Computed values

compound  space group  system  method  remark  highest optical phonon frequency at Γ [cm-1]
Zr2Co3NiSi4  C222, #21  -  PET-OMat-S (machine-learned potential)  without LO-TO splitting  479
C18H19F2FeN6O3S2  Cc, #9  -  rVV10  without LO-TO splitting  3490
Tl2SCl4Br2  I4/mmm, #139  -  PET-OMat-S (machine-learned potential)  without LO-TO splitting  319
RuCuAl2  P4/mmm, #123  -  DFT (PBEsol)  without LO-TO splitting  411
Nb6Mo  C2/m, #12  -  PET-OMat-S (machine-learned potential)  without LO-TO splitting  212
Ir3Rh5  P4/mmm, #123  -  SevenNet-l3i5 (machine-learned potential)  without LO-TO splitting  190
AgInZnSiTe4  I-4, #82  -  PET-MAD-S 1.6 (machine-learned potential)  without LO-TO splitting  217
Ta4Mo  R-3m  -  HSE06 hybrid DFT  without LO-TO splitting  221
AuBe5-type UNi5  -  +3% biaxial (001) strain at constant perpendicular cell length  GAM  without LO-TO splitting  342
PbAgTeF  P4/nmm, #129  -  DFT (PBEsol)  without LO-TO splitting  225
Pd2GaPb3  Fmm2  -  PET-OMAD-S (machine-learned potential)  without LO-TO splitting  155
Re3PtS4Te4  R3m, #160  -  MACE-MPA-0 (machine-learned potential)  without LO-TO splitting  397
Mg3IrAu2  P4/mmm, #123  -  PET-OMat-S (machine-learned potential)  without LO-TO splitting  311
arsenous chloride (AsCl3)  R-3, #148  under an applied pressure of 6 GPa  rev-vdW-DF2  without LO-TO splitting  338
LaRuSi2  Cmcm, #63  -  DFT (PBEsol)  without LO-TO splitting  408
Pt5PbGe  P4/mmm, #123  -  DFT (PBEsol)  without LO-TO splitting  248
C20H8S2  P21/c  at 1.5 GPa  PET-OMAD-S+D3(BJ) (machine-learned potential)  without LO-TO splitting  3114
TiTaO4  P2/c  -  DFT (PBEsol)  without LO-TO splitting  729
CH6BF4N3  R3m, #160  -  PBEsol+D3(BJ)  without LO-TO splitting  3453
zinc metasilicate (ZnSiO3)  Pnma, #62  -  SevenNet-l3i5+D3(BJ) (machine-learned potential)  without LO-TO splitting  774
MnPtNi2  P4/mmm, #123  -  DFT-LDA  without LO-TO splitting  273
MnFe7  Im-3m, #229  -  MEAM (force field)  without LO-TO splitting  281
SnMoS4  P2/m, #10  -  optB88-vdW  without LO-TO splitting  336
KSrSb  P63/mmc  -  r2SCAN meta-GGA  without LO-TO splitting  143
LuGa2  P6/mmm, #191  -  DFT (PBEsol)  without LO-TO splitting  243
TaSn  P6_3/mmc, #194  -  vdW-DF-cx  without LO-TO splitting  232
Au2Bi3  P6_3/mmc, #194  -  HSE06 hybrid DFT  without LO-TO splitting  117
NbMnRuGa  F-43m, #216  -  r²SCAN+rVV10  doubtful; without LO-TO splitting  235
BaCo3Ni2  P6/mmm  -  DFT (PBEsol)  without LO-TO splitting  246
ZrSi3C2Ge2  P-4m2  -  PET-MAD-S 1.6 (machine-learned potential)  without LO-TO splitting  846
Fe6PtGe  P4/mmm, #123  -  PET-OMat-S (machine-learned potential)  without LO-TO splitting  271
TlAgMnSnCl6  R3, #146  -  MACE-MPA-0 (machine-learned potential)  without LO-TO splitting  247